Formula, Case, Theory, Remark, Result
amorphous oxide with a metal composition of In:Ga:Zn = 10:1:1, "Ga atom (bonded to 4 O; 2.92 Å from the defect) at interstitial H (charge -1; as H on metal; nearest metals In at 1.8 Å, In at 2.1 Å, Ga at 2.9 Å, In at 3.6 Å and In at 3.7 Å)", r²SCAN, "not checked against measurements; a learned potential made the glass; usually not the lowest form at this charge; without the cell's charged background, about 0.2 eV higher per unit of positive charge; with the core hole its sign may differ", Ga 1s BE shift (initial state only) vs. mean Ga BE of the defect-free film -0.24 eV; initial-state gallium 1s core-electron binding energy minus that of the same atom without the defect -0.12 eV
the reaction CH3O* → CH3* + O* on Al/Sc-terminated Al3Sc(111), -, RPBE//rev-vdW-DF2, -, activation energy from the adsorbed reactant 1.00 eV